Simulation summary

Cs<sub>3</sub>C<sub>14</sub>(001) (C2/m) | r2SCAN+rVV10 | workfunction 2.34 eV
Zr<sub>2</sub>AlSiTe<sub>2</sub> (P-4m2) | DFT-r2SCAN | compression modulus 89 GPa
NiSr<sub>2</sub>BON(111) (P4/nmm), no spin | r2SCAN+rVV10 | surface formation energy 0.98 J m-2
CdCu<sub>2</sub>SiTeS<sub>3</sub> (Cm) | DFT-HSE06 | ΔH<sub>f</sub> -0.54 eV/atom